Calculated properties

In vacancy with 3 added H atoms near the amorphous HfO₂/amorphous In₂O₃ interface, within non-crystalline In₂O₃, 3.0 Å from interface no. 1 by DFT (r2SCAN) (remark: one site in one model; shallow levels aren't counted; includes a wider rearrangement of the stack) => lowest-formation-energy charge state with the Fermi level at the valence band edge of amorphous In₂O₃ 6 e, charge state of lowest formation energy at the conduction band minimum of amorphous In₂O₃ 0.00 e
SiH3N(CH3)2 adsorbed on Ru/Si-terminated CsCl-type RuSi(110) precovered with 4.1 N(CH3)2 per nm², cell cross-section 0.97 nm^2 by optB88-vdW//rev-vdW-DF2 (remark: the same calculation in rev-vdW-DF2 missed its lab check on clean surfaces; the surface itself rearranges; the layer rearranges into a higher form than its reference, and a lower one may exist; a pose with a barely broken bond is lower; an adsorbed state may be short-lived) => chemisorption or physisorption energy (negative if bound) -0.90 eV
a shorted capacitor of monoclinic (P21/c) ZrO2 (001) between Pt(110) electrodes, 8 cation planes thick, clamped to the polar phase's lattice, twofold axis a along the polar phase's long axis, fcc Pt strained to fit the film, abrupt single-domain model by RPBE on r2SCAN+rVV10 geometries (remark: not checked against measurements; the electrode is strained by up to 5.3%; an electrode reconstructed; an electrode reconstructed in the reference capacitor) => E(capacitor) − E(same capacitor, polar film) -86 meV per formula unit, contribution of both interfaces and the field to the energy difference from the polar capacitor -0.14 J/m2
a 3-atom Sb cluster on TiN(111), with a full layer of F in the places of the next N, unreacted with the surface by RPBE (remark: the same calculation in r2SCAN+rVV10 missed its lab check; an idealized termination) => energy of the heaped or upright form relative to the flat-lying form 0.00 eV
reaction AlH(CH3)2* → AlH(CH3)* + CH3* on Al-terminated θ-CuAl2(001) precovered with 1.1 iPr-amd per nm², 1.83 nm² cell, iPr-amd: N,N'-diisopropylacetamidinate by r2SCAN+rVV10//rev-vdW-DF2 (remark: the same calculation in rev-vdW-DF2 missed its lab check on clean surfaces' barriers; the clean surface's cell may differ in width) => ΔE_a,app (covered − clean), with gas-phase reference states 0.04 eV
Pb dopant on the Ba sublattice at the (100)-plane 180° domain wall in tetragonal BaTiO₃, film lattice parameters a and b pinned to SrTiO₃, defect charge 0, on site (0, 0, 0) of the non-polar prototype cell, one defect in every 65 Å² of wall plane, wall held planar throughout its motion by PBEsol on r2SCAN+rVV10 geometries (remark: not checked against measurements) => activation energy for motion of an equal area of pristine domain wall 0.335 eV
hydroxylated anatase TiO₂(001) surface with a terminal OH density of 4.7 nm⁻², reaction (O)2Ti(NMe2)2* + H2O → (O)2Ti(NMe2)(OH)* + HNMe2 (co-reactant's ligand exchange; following O-H* + Ti(NMe2)4 → O-Ti(NMe2)3* + HNMe2 and then O-H* + O-Ti(NMe2)3* → (O)2Ti(NMe2)2* + HNMe2; the grafted Ti is bonded to two O of the surface), periodic surface cell, 1.28 nm² by transition-state theory on r2SCAN+rVV10 (remark: this method missed its lab check on barriers; the starting fragment isn't quite the equation's) => common logarithm of the barrier-crossing frequency per free site, in s⁻¹, from the gas at 1 Torr and 200 °C 3.0, common logarithm of the barrier-crossing frequency per free site, in s⁻¹, from the gas at 1 Torr and 300 °C 2.6, common logarithm of the barrier-crossing frequency per free site, in s⁻¹, from the gas at 1 Torr and 400 °C 2.3
H scission step SiH₂OC(CH₃)(CHC(CH₃)(O))* → SiHOC(CH₃)(CHC(CH₃)(O))* + H* on the (111) facet of Pt by optB88-vdW//rev-vdW-DF2 (remark: not checked against measurements) => reaction energy relative to isolated adsorbed species, without coadsorbate interactions -0.97 eV
the gas-phase dissociative ionization e⁻ + RuH(iPr-amd)(CO)2 → RuH(iPr-amd)(CO) + CO⁺ + 2 e⁻, iPr-amd: N,N'-diisopropylacetamidinato by r2SCAN-D4//ωB97X-D3(BJ) (remark: not checked against measurements) => thermodynamic energy threshold E_thr at 0 K 16.40 eV
4H-SiC, C-site Cl neighboring Si-site vanadium, on the quasi-cubic site of C and the quasi-cubic site of Si, net spin 2 μB at charge +2 and 3 μB at charge +1 by DD-r2SCAN (remark: the spin is unsure) => (2+/1+) thermodynamic transition level above the valence band edge 2.34 eV, (2+/1+) thermodynamic transition level below the conduction band edge 1.16 eV
HfO₂ on SiO₂ (both amorphous), O atom (bonded to 3 Hf at 2.06 to 2.11 Å; 3.9 Å from the defect's centre; 2.1 Å into the amorphous HfO2 from the interface) at interstitial H (charge +1; 5.8 Å into the amorphous HfO2 from the interface) in a stack by r2SCAN ΔSCF on HSE06 geometries (remark: atoms' shifts narrowly missed their lab check; one small model of the interface) => O 1s BE shift (reference: mean peak position inside the amorphous HfO₂, defect absent) 0.21 eV
Mo3Si [Pm-3n], Sb on Si's site by DFT (r2SCAN) (remark: not checked against measurements) => Sb impurity formation energy, referenced to bulk Sb and bulk Si 1.96 eV
an O vacancy near the interface of amorphous ZrO2 on amorphous Al2O3, 0.1 Å into the amorphous Al2O3 from interface 1 by DFT (r2SCAN) (remark: one site in one model; a metastable level in HSE06; the same calculation in HSE06 missed its lab check) => Fermi level above the amorphous ZrO₂ VBM at which charge states +1 and 0 have equal formation energy 2.70 eV
hydroxylated α-Al₂O₃(0001) slab bearing 15.3 bridging OH per square nanometer of surface, band of the bend of CH bonded to two C and Ru (mixed with the C-C stretch of CH bonded to two C and Ru; the 3rd highest in wavenumber of 5 such; 2 modes per cell) at the reacting site after the step O-H* + RuCp2 → O-Ru(C5H5)* + CpH, supercell cross-section 1.4 nm² by DFT (PBEsol) (remark: not checked against measurements; the product may have lower forms; rough, from few k-points) => in-plane infrared intensity I_x + I_y per cell 41 km/mol
Co(CH2CHCH2)(CO)3 adsorbed on Si-terminated CoSi2(111) precovered with 8.1 H per nm², 1.49 nm² cell by rev-vdW-DF2 (remark: the layer has a lower arrangement that the search missed) => net charge of the adsorbed species by Bader analysis -1.27 e, ΔWF on adsorption 0.37 eV, highest harmonic vibrational frequency of the adsorbate 3129 cm-1
cubic Sc₂O₃ [Ia-3, cubic], (F_{O} + V_{Sc}) complex, charge-state-specific ground-state geometry by hybrid DFT (HSE06) (remark: not checked against measurements) => relaxation volume for q = -2, E_F at the VBM 7.9 Å3, relaxation volume of the defect with charge -2, electron chemical potential at the CBM 5.3 Å3, lowest (most negative or least positive) strain derivative of the formation energy among defect orientations, (001) biaxial tension, charge state -2, Fermi level at the valence band maximum -118 meV/%, biaxial strain coefficient of the defect formation energy ((001) plane, tensile positive), highest value over all orientations, charge state -2, Fermi energy at the valence-band edge -84 meV/%, strain sensitivity of the defect formation energy under [110] uniaxial tensile stress, signed minimum over orientations (q = -2, Fermi level at VBM) -70 meV/%, maximum strain derivative of the defect formation energy over orientations, uniaxial tension along [110], charge state -2, Fermi level at the VBM 4 meV/%
pre-reaction complex of the gas-phase protolysis RuCl₂(CO)₃ + N₂H₄ → Ru(NH₂NH)Cl(CO)₃ + HCl, spin-zero state by ωB97X-D3(BJ) => H–Cl distance (bond formed in the reaction) 2.42 angstrom, H–Cl Mayer BO (bond made in the reaction) 0.08
β-Si₃N₄(0001) surface with 6.0 NH₂/nm² and 6.0 NH/nm², reaction N-Ta(NH2)2(NMe2)2* + NH3 → N-Ta(NH2)3(NMe2)* + HNMe2 (co-reactant's ligand exchange; following N-H* + Ta(NMe2)5 → N-Ta(NMe2)4* + HNMe2 and then N-Ta(NMe2)4* + NH3 → N-Ta(NH2)(NMe2)3* + HNMe2 and then N-Ta(NH2)(NMe2)3* + NH3 → N-Ta(NH2)2(NMe2)2* + HNMe2; the grafted Ta is bonded to one NH of the surface), slab area 1.50 nm² per cell by transition-state theory on HSE06-D3(BJ)//r2SCAN+rVV10 with a ωB97M-V cluster correction (remark: r2SCAN+rVV10 missed its lab check on barriers) => common logarithm of the reaction rate in s⁻¹ per open site under 1 Torr of reactant gas at 100 °C -4.4, common logarithm of the reaction rate in s⁻¹ per open site under 1 Torr of reactant gas at 200 °C -3.0, common logarithm of the reaction rate in s⁻¹ per open site under 1 Torr of reactant gas at 300 °C -2.2, common logarithm of the reaction rate in s⁻¹ per open site under 1 Torr of reactant gas at 400 °C -1.5, lg(k/s⁻¹) for passage over the barrier from the adsorbed state at 100 °C 0.5, lg(k/s⁻¹) for passage over the barrier from the adsorbed state at 200 °C 2.8
Ge_Mg-doped MgZnO₂ (Pmc21) at 12.5% site fraction, 2.6×10²¹ Ge/cm³, neutral dopants arranged periodically in an ordered alloy, fixed undoped r2SCAN cell, without spin-orbit interaction by HSE06 on r2SCAN geometries (remark: not checked against measurements; the host is distorted throughout the cell; the valence band edge is ill-defined) => calculated band centre of the Ge s gap band above the VBM 1.78 eV, calculated Ge-s impurity band bottom relative to E_V 1.67 eV, calculated upper limit of the Ge s impurity level in the bandgap, referenced to the VBM 1.85 eV, percentage occupation of the Ge s level in the gap 100 %, Ge character of the Ge s-like in-gap state 35 %
hydrogenated amorphous silicon carbide (SiC:H) with 42% H (modelled as Si40C44H60), reaction Si-CH3 + CH3OH → Si-OCH3 + CH4 of one molecule with one Si-CH3 bond, mean over 3 typical bonds by PBE0-D3(BJ) on r2SCAN+rVV10 geometries (remark: barely checked against measurements; the glass is a bond-switching model; probably about 0.2 eV too low, to judge by coupled cluster on molecules) => transition state energy E_TS (referenced to the free gas and pristine glass) 2.64 eV, activation energy relative to the molecule's lowest-energy state next to the bond 2.32 eV
glassy In₂O₃, In atom (bonded to 5 O; 3.52 Å from the defect) at interstitial H (charge -1; as a hydroxyl; nearest metals In at 2.5 Å, In at 2.7 Å, In at 2.9 Å, In at 2.9 Å and In at 3.1 Å) by LAK on r2SCAN geometries (remark: such values missed their lab check, which had only other elements; a learned potential made the glass; the structure isn't a minimum in HSE06; it may ionize in a larger cell; metals trap two of the electrons, and in HSE06 such forms are almost never as stable as charge +1) => ¹¹⁵In nuclear quadrupole coupling constant (C_Q) -157 MHz
Ru(dmbd)(CO)3 adsorbed on Ru(10-15), dmbd: 2,3-dimethylbutadiene by RPBE//rev-vdW-DF2 (remark: the same calculation in rev-vdW-DF2 missed its lab check on binding energies) => free energy of adsorption with harmonic vibrational contributions at 200 °C and 10 Pa -0.39 eV, free energy of adsorption with harmonic vibrational contributions at 300 °C and 10 Pa -0.07 eV, free energy of adsorption with harmonic vibrational contributions at 400 °C and 10 Pa 0.25 eV
Si₂N₂O with an amorphous structure, reaction Si-O + H2S → Si-SH + H-O of one molecule with one Si-O bond, single site chosen for a low-energy TS and product: bond length 1.63 Å, Si under attack bound to 3 O and 1 N, departing O bound to 2 Si with a bond angle of 120° by r2SCAN on r2SCAN+rVV10 geometries (remark: barely checked against measurements; a learned potential made the glass; probably about 0.2 eV too low, to judge by coupled cluster on molecules; the attacked bond doesn't fully break) => transition state energy E_TS (referenced to the free gas and pristine glass) 1.08 eV, activation energy relative to the molecule's lowest-energy state next to the bond 0.58 eV
quartz (SiO₂) [P3₂21, trigonal], (C_{O} + Liᵢ) complex, overall spin moment 1 μB when the defect charge is 0, 0 μB when it is -1 by HSE06 + one-dimensional multiphonon theory (remark: such values missed their lab check badly, and real capture can be far faster) => direct nonradiative multiphonon electron capture cross section at room temperature, initial charge state 0 4.6e-24 cm², direct nonradiative multiphonon electron capture cross section at T = 150 K, initial charge state 0 1.3e-24 cm², direct nonradiative multiphonon electron capture cross section at T = 450 K, initial charge state 0 2.8e-23 cm², nonradiative electron capture coefficient at room temperature, direct multiphonon emission, for a center initially in charge state 0 7.7e-17 cm³/s, local Arrhenius activation energy of the electron-capture cross-section σ_n at about 300 K, trap charge 0 before capture 0.09 eV